Computed values

MACE-MPA-0+D3(BJ) (machine-learned potential) run on Al5Sb3As2 [C2] finished: bulk modulus = 68 GPa
optPBE-vdW run on ZrOsCoGa [F-43m], in the ZrFeCoGa lattice finished: bulk modulus = 279 GPa
GGA-PBEsol run on BaTiP2 [R-3m] finished: bulk modulus = 76 GPa
MACE-MPA-0 (machine-learned potential) run on HfMn2AsP [P4/nmm] finished: bulk modulus = 129 GPa
PET-OMAD-S (machine-learned potential) run on HfV2N2 [Immm] finished: bulk modulus = 207 GPa
PET-OMAD-S (machine-learned potential) run on HfTa2N [P4/nmm] finished: bulk modulus = 202 GPa
PET-OMAD-S (machine-learned potential) run on ZrWSn2S8 [C2/m] finished: bulk modulus = 31 GPa
PET-OMAD-S (machine-learned potential) run on Zr7TiSi8 [Cm] finished: bulk modulus = 136 GPa
r²SCAN run on MgCd2Sc6Ga3 [C2/m] finished: bulk modulus = 76 GPa
SevenNet-0 (machine-learned potential) run on HfW2 [P6_3/mmc] finished: bulk modulus = 224 GPa
rVV10 run on RuI3 [C2/m] finished: bulk modulus = 21 GPa
GGA-PBEsol run on TiZnIn [P6_3/mmc] finished: bulk modulus = 107 GPa
MACE-MPA-0 (machine-learned potential) run on HfZrPt12In2 [I4/mmm] finished: bulk modulus = 212 GPa
EAM (force field) run on Mo2W5 [R-3m], in the Ta2W5 lattice finished: bulk modulus = 264 GPa
HSE run on lead nickelate [Pm-3m] finished: bulk modulus = 185 GPa
GGA-PBEsol run on Rb5AgO2Te [P4/mmm], in the Cs5AgO2Te lattice finished: bulk modulus = 11 GPa
r²SCAN run on Nb2MoNi [P4/mmm] finished: bulk modulus = 209 GPa
MACE-MPA-0 (machine-learned potential) run on Ru2PtAl4 [R-3m] finished: bulk modulus = 180 GPa
MACE-MPA-0 (machine-learned potential) run on In2SnSe [Amm2] finished: bulk modulus = 29 GPa
PET-OMAD-S (machine-learned potential) run on Ag3InSb2 [Cmcm] finished: bulk modulus = 69 GPa
PET-OMat-S (machine-learned potential) run on V2W4C3N3 [P3m1] finished: bulk modulus = 347 GPa
SevenNet-l3i5 (machine-learned potential) run on Li4MnPd5 [P4/mmm] (remark: not the ground state) finished: bulk modulus = 86 GPa
r²SCAN run on TiNbPd4 [C2/m], on the lattice of TiVPd4 finished: bulk modulus = 242 GPa
r²SCAN run on LaY4 [Cmmm] finished: bulk modulus = 35 GPa
EAM (force field) run on Ru [Fm-3m] finished: bulk modulus = 326 GPa [measured: Ru (P63/mmc): bulk modulus = 320.8 GPa (300 K)]
PET-OMat-S (machine-learned potential) run on Co3AlNi4 [P2/m] finished: bulk modulus = 179 GPa
GGA-PBEsol run on Sc2AlSi2 [Immm] finished: bulk modulus = 107 GPa
GGA-PBEsol run on Mg3Cd2ZnO6 [P3m1] finished: bulk modulus = 115 GPa
r²SCAN run on silver indium telluride [I-42d] finished: bulk modulus = 42 GPa [measured: bulk modulus = 29.6 GPa (chalcopyrite)]
SevenNet-0 (machine-learned potential) run on Y2ScRu9 [R-3m] finished: bulk modulus = 207 GPa
MACE-MPA-0 (machine-learned potential) run on Ti5Cu4Al [P4/mmm] finished: bulk modulus = 118 GPa
HISS run on PtNi3Al4 [Im-3m] finished: bulk modulus = 184 GPa